{"compound": "Nb2SSe3", "space_group": "P3m1", "method": "r2SCAN+D3(BJ)", "lowest zone-center optical phonon frequency (negative if imaginary) [cm-1]": 27.96}
{"compound": "CsNaCdS2", "space_group": "I-4m2", "method": "PBEsol", "lowest zone-center optical phonon frequency (negative if imaginary) [cm-1]": 42.04, "orientationally averaged electronic relative permittivity ε_r,∞": 4.773, "mean κ_lat (T = 300 K) [W/mK]": 0.988, "300 K lattice thermal conductivity (LTC) transverse to the c axis [W/mK]": 1.235, "κ_L,c(300 K) [W/mK]": 0.494, "mean phonon thermal conductivity κ_ph at 300 K, excluding phonon-isotope scattering [W/mK]": 0.991}
{"compound": "WGe", "space_group": "P4/nmm", "method": "PBEsol", "lowest zone-center optical phonon frequency (negative if imaginary) [cm-1]": 145.1}
{"compound": "Hg3ZnSe2Te2", "space_group": "Amm2", "method": "PBEsol", "lowest zone-center optical phonon frequency (negative if imaginary) [cm-1]": 15.89}
{"compound": "YTiWIr2", "space_group": "I-4m2", "method": "PBEsol", "lowest zone-center optical phonon frequency (negative if imaginary) [cm-1]": 115.3, "ρ_ph(300 K) in the ab plane [μΩ-cm]": 20.94, "phonon-limited resistivity along the c axis at 300 K [μΩ-cm]": 35.98, "electron-phonon coupling strength λ": 0.353, "electron mean free path λ (300 K) [nm]": 6.325}
{"compound": "NiAuSn", "space_group": "I4/mmm", "method": "r2SCAN", "lowest zone-center optical phonon frequency (negative if imaginary) [cm-1]": 62.90}
{"compound": "KClF6", "space_group": "R-3", "system": "+0.75% uniaxial strain along [11-20]", "method": "r2SCAN", "lowest zone-center optical phonon frequency (negative if imaginary) [cm-1]": 63.49, "orientationally averaged electronic relative permittivity ε_r,∞": 2.468, "n_avg (long-wavelength limit, mean over directions)": 1.571}
{"compound": "Rb2HgF5", "space_group": "P4/mmm", "system": "on the lattice of Cs2HgF5", "method": "PET-MAD-S 1.6 (machine-learned potential)", "lowest zone-center optical phonon frequency (negative if imaginary) [cm-1]": -35.84}
{"compound": "ScPd2Ag", "space_group": "P4/mmm", "system": "on the lattice of ScPd2Cu", "method": "PET-OMat-S (machine-learned potential)", "lowest zone-center optical phonon frequency (negative if imaginary) [cm-1]": 142.3}
{"compound": "CoPt8", "space_group": "I4/mmm", "system": "at 15 GPa", "method": "MEAM (force field)", "lowest zone-center optical phonon frequency (negative if imaginary) [cm-1]": 115.1}
{"compound": "ScInS3", "space_group": "Cmc21", "method": "rVV10", "lowest zone-center optical phonon frequency (negative if imaginary) [cm-1]": 45.10}
{"compound": "TiPt4Al", "space_group": "Cmmm", "system": "+3% biaxial strain in the (001) plane, other dimensions held", "method": "PBEsol", "lowest zone-center optical phonon frequency (negative if imaginary) [cm-1]": 45.66}
{"compound": "In4GaAl3Sb8", "space_group": "P-4m2", "method": "r2SCAN", "lowest zone-center optical phonon frequency (negative if imaginary) [cm-1]": 29.51, "mean κ_lat (T = 300 K) [W/mK]": 13.92, "300 K lattice thermal conductivity (LTC) transverse to the c axis [W/mK]": 15.75, "κ_L,c(300 K) [W/mK]": 10.26, "mean phonon thermal conductivity κ_ph at 300 K, excluding phonon-isotope scattering [W/mK]": 14.04}
{"compound": "NaLiCdO2", "space_group": "C2/m", "method": "r2SCAN", "lowest zone-center optical phonon frequency (negative if imaginary) [cm-1]": 49.72, "orientationally averaged electronic relative permittivity ε_r,∞": 3.774, "n_avg (long-wavelength limit, mean over directions)": 1.943}
{"compound": "SNF", "space_group": "P-42_1c", "method": "HSE06+D3(BJ)", "lowest zone-center optical phonon frequency (negative if imaginary) [cm-1]": 45.13}
{"compound": "In4N3Sb", "space_group": "Pm", "method": "GFN1-xTB (tight binding)", "remark": "doubtful: it relaxed to a cell whose proportions differ from the given one's by over 8%", "lowest zone-center optical phonon frequency (negative if imaginary) [cm-1]": 22.14}